Within RPBE//r2SCAN+rVV10, the etch step (*Si)2(*SiH)SiH + CF2(g) → (*Si)2SiH-CF2-*SiH (CF2 inserting into the Si-Si dimer bond) on Si(100)-(2×1) passivated with one H per dimer atom (two per dimer) (1.18 nm² surface cell) (remark: r2SCAN+rVV10 missed its lab check on barriers) is found to have an activation energy from the adsorbed state of 0.57 eV, an ETS relative to the separated reactants of 0.71 eV, an Ea,rev of 2.47 eV and an Ea,overall (largest rise from any state to a later one) of 0.71 eV. The reaction Mo(NtBu)2(NMe2)* + H2 → MoH(NtBu)(NHtBu)(NMe2)* on methylated amorphous SiO2 (a model of SiOCH), with 2.8 Si-CH3 and 1.4 OH per nm², carrying the product of O-H* + Mo(NtBu)2(NMe2)2 → O-Mo(NtBu)2(NMe2)* + HNMe2 (1.45 nm² supercell) was studied in HSE06-D3(BJ)//r2SCAN+rVV10 (remark: not checked against measurements; one patch of a glass that a learned potential made; the reference surface relaxed to a lower form; the slab may have a lower form), where its activation barrier from the adsorbed state equals 1.54 eV, its apparent activation energy relative to the separated reactants equals 1.46 eV and its reaction energy from the separated reactants to the adsorbed products equals -0.16 eV.